RPBE-D3(0) on r2SCAN+rVV10 geometries predicts that one CO molecule on free-standing graphene with a 10-atom vacancy cluster (two fused rings) edged by 8 C-H groups (one H per rim carbon) (remark: r2SCAN+rVV10 missed its lab check on the few such cases measured; partly strain, at r2SCAN+rVV10's lattice constant; only a gas that has settled in a well meets a barrier) has an energy relative to the free gas (at the transition state for passing through) of -0.044 eV.
HSE06-D3(BJ) on r2SCAN+rVV10 geometries gives one He atom on free-standing graphene with a divacancy whose 4 rim atoms are replaced by O (remark: r2SCAN+rVV10 missed its lab check on the few such cases measured; partly strain, at r2SCAN+rVV10's lattice constant) an energy relative to the free gas (at the transition state for passing through) of 1.25 eV and a barrier to pass through the sheet from its physisorption well of 1.27 eV.
HSE06-D3(BJ) on r2SCAN+rVV10 geometries predicts that one NH3 molecule on free-standing monolayer h-BN with a triangular nine-atom hole (six B and three N) whose 9 rim atoms each carry one H (remark: r2SCAN+rVV10 missed its lab check on the few such cases measured; partly strain, at r2SCAN+rVV10's lattice constant; only a gas that has settled in a well meets a barrier) has an energy relative to the free gas (at the transition state for passing through) of -0.184 eV.